Simulation summary

Compound  Case  Functional  Remark  Result
SiBrCH3(a) → SiCH3(a) + Br(a) on the Si-terminated (10-12) face of TaSi2  -  rev-vdW-DF2  this method missed its lab check  activation energy from the adsorbed reactant 0.13 eV
Si-transfer step from adsorbed SiCH3 to the W(110) surface, SiCH3* → CH3* + Si*  -  r2SCAN+rVV10//rev-vdW-DF2  the same calculation in rev-vdW-DF2 missed its lab check  activation energy from the adsorbed reactant 1.29 eV
CCC(C)O* fragmentation step giving CCO* + C2* on an Ru(10$\bar{1}$1) slab  -  optB88-vdW//rev-vdW-DF2  the same calculation in rev-vdW-DF2 missed its lab check  activation energy from the adsorbed reactant 0.60 eV
reaction Rh(cod)(Cp)* → Rh(cyclo[CCHCHCHCH])(cod)* + H* on Rh(111) precovered with 10.2 H per nm²  1.57 nm² cell, cod: 1,5-cyclooctadiene  optB88-vdW//rev-vdW-DF2  the same calculation in rev-vdW-DF2 missed its lab check on clean surfaces' barriers; the barrier may be too high, as the path starts above the reactants' lowest state  activation energy from the adsorbed reactant 0.37 eV; ΔE$_{a}$,app (covered − clean), with gas-phase reference states 0.09 eV